DFT results

1. TiTaB4 [P6/mmm]: phonons alone in r²SCAN, at 300 K electron λ_mfp (300 K, r2SCAN) 16.3 nm
2. tetragonal AcSbTe4 [P4mm]: r²SCAN+D4 ΔEf -0.8 eV/atom